Calculated properties

Compound  Space group  Functional  Reflectivity for light of wavelength 450 nm [%]  Reflectivity for light of wavelength 550 nm [%]  Reflectivity for light of wavelength 633 nm [%]  Reflectivity for light of wavelength 650 nm [%]
Au4Ag5Pt2  P2/m  DFT (r2SCAN)  57  63  64  65
In2Au4MgBa  R-3m  DFT (r2SCAN)  71  66  65  66